First-principles data

We ran r²SCAN on monoclinic Co2AgCu4(100) [C2/m] (5.3 Å thick) and found that its workfunction is 4.6 eV.
When Ca substituting for K in KLaTi2O6 [P4/mmm] (1 in 4) is calculated with LDA, the substitution energy E_sub is -1.8 eV.
When monoclinic Ti3Mo3Al11Ga [Cm] (pair arrangement: intermediate) is calculated with PBEsol (remark: doubtful: the cells may differ in a second way, such as a distortion that only some of them made, so their differences needn't come from the stated change), the electronic DOS in a window of about ±0.4 eV centered on the Fermi energy is 0.604 states/eV per atom.
When a (001) slab of BaPtSi (around 10 Å in thickness, indices relative to the ordered structure's axes, outermost Pt exchanged for Ge) is calculated with PBEsol, the workfunction is 3.2 eV.
We ran PBE on neutral Al on the Ga site in tetragonal In2GaAlN4 [I-4] (32-atom simulation cell) and found that its average outward breathing displacement of the defect's nearest neighbours is -0.056 Å and its displacement d_max of the most displaced host atom is 0.057 Å.
When a substitutional As impurity at the Te site (next to 3 Pt) in rhombohedral PdPtTe2 [R3m] (7.14% As doping) is calculated with rev-vdW-DF2, the unit-cell parameter a is 3.986 Å, the unit-cell parameter c is 19.82 Å, the doped-site bond distance d_avg, averaged over the 3 nearest neighbours is 2.463 Å and the volumetric strain based on volume per atom is -1.213 %.
When monoclinic YScAlN3 [P2/m] is calculated with LDA (remark: doubtful: it includes the strain energy of another functional's geometry), the ΔEf is -1.8 eV/atom.
When orthorhombic molybdenum diphosphide(010) [Cmc21] (22.5 Å thick) is calculated with r²SCAN, the electronic DOS in a window of about ±0.2 eV centered on the Fermi energy is 0.196 states/eV per atom.
When alpha-Ga2O3 [R-3c] is calculated with r2SCAN+rVV10 (remark: doubtful: it includes the strain energy of another functional's geometry), the ΔEf is -2.2 eV/atom. In the lab, Ga2O3 (monoclinic, C2/m) shows a formation enthalpy of -1089.1 kJ/mol (298 K).
We ran PET-OMat-S (machine-learned potential) on the (11-20) surface of RhCo2 [P-3m1] (6.5 Å film) and found that its surface energy is 2.3 J m-2.
When a neutral missing Li atom in cubic LiPdGa2 [Fm-3m] (32-atom simulation cell) is calculated with PBEsol, the electronic DOS in a window of about ±0.4 eV centered on the Fermi energy is 0.250 states/eV per atom.
We ran PBE on Sb substituting for Si in TiTaSi2 [Immm] (under +1% of biaxial strain in the (010) plane (on the ordered crystal's own axes), 1 in 16) and found that its unit-cell parameter a is 3.607 Å, its unit-cell parameter b is 4.613 Å, its unit-cell parameter c is 7.595 Å, its doped-site bond distance d_avg, averaged over the 12 nearest neighbours is 2.985 Å and its volumetric strain based on volume per atom is 2.447 %.
We ran PBE+D3(BJ) on a two-dimensional crystal of monoclinic TaPtAs2Br2 [Pm] (2 ML) and found that its energy of cleavage is 0.5 J m-2.
When monoclinic TaAl4 [C2/m] is calculated with PBE, the electronic DOS in a window of about ±0.4 eV centered on the Fermi energy is 0.504 states/eV per atom and the highest zone-center phonon frequency of the computed cell is 359.2 cm^-1.
We ran PBEsol on tetragonal Sr2TiSnO6(100) [I4/m] (11.3 Å thick) and found that its theoretical band gap is 2.6 eV.
When the (11-20) surface of YAlInN3 [P3m1] (9.7 Å film) is calculated with r2SCAN0, the IP is 4.7 eV.
We ran PBE on zincite (zinc(II) oxide) and found that its unit-cell parameter a is 3.280 Å and its unit-cell parameter c is 5.293 Å. In the lab, it shows a = 3.24, c = 5.18 Å (298 K).
When AgBiI4 [Imma] is calculated with PBE, the volume per atom is 42 Å3/atom.
We ran PBEsol on tetragonal MgTaNbO6(100) [P-421m] (9.5 Å thick) and found that its conduction band minimum below the vacuum level is 5.2 eV.
We ran PBE on Co2Ni2AsP3 [Pmm2] and found that its electronic DOS in a window of about ±0.4 eV centered on the Fermi energy is 0.601 states/eV per atom.
When tetragonal Y2Pd2Pb(100) [P4/mbm] (3.9 Å thick) is calculated with vdW-DF-cx (remark: doubtful), the electronic DOS in a window of about ±0.2 eV centered on the Fermi energy is 0.681 states/eV per atom.
We ran PET-OMat-S (machine-learned potential) on triclinic TaNbMo2O8 [P-1] and found that its bulk modulus K is 219 GPa.
When monoclinic SnSi2O6 [C2] is calculated with r²SCAN, the theoretical band gap is 3.8 eV.
When Th2S3-type titanium sesquioxide(001) (12.3 Å thick) is calculated with AM05, the workfunction is 3.2 eV. Experiment gives Ti2O3 (R-3c) a work function of 3.9 eV (single crystal, (10-12) face, UHV cleaved).
When a substitutional P impurity at the C site in trigonal NbMo2CN2 [P3m1] (1/4 substitution) is calculated with PBE, the unit-cell parameter a is 2.954 Å, the unit-cell parameter c is 8.666 Å, the doped-site bond distance d_avg, averaged over the 6 nearest neighbours is 2.338 Å and the volumetric strain based on volume per atom is 3.500 %.
When rock-salt niobium monocarbide [Fm-3m] is calculated with r²SCAN, the unit-cell parameter a is 4.481 Å. In experiments on NbC (Fm-3m), a = 4.47 Å (fcc, 298 K).
When a substitutional Ge impurity at the As site (site 1 of 5) in trigonal Ga5AlAs5Sb [P3m1] (20% Ge doping) is calculated with r²SCAN (remark: doubtful), the total spin magnetic moment of the cell is 0.143 μ_B and the maximum spin magnetic moment on a single atom is 0.022 μ_B.
We ran PBEsol on hexagonal Re7B3 [P63mc] and found that its electronic DOS in a window of about ±0.4 eV centered on the Fermi energy is 0.507 states/eV per atom.
When tetragonal NbNiAl2(100) [I-4m2] (3.8 Å thick) is calculated with PBEsol, the surface energy is 1.9 J m-2.
When a two-dimensional crystal of MgSnI6 is calculated with HSE06, the theoretical band gap is 1.8 eV.
We ran HSE06@PBE on trigonal ordered Ga0.5Al0.5N [P3m1] and found that its theoretical band gap is 4.4 eV.
When the (11-20) surface of WN2 [P63/mmc] (7.3 Å film) is calculated with PBEsol, the theoretical band gap is 0.0 eV.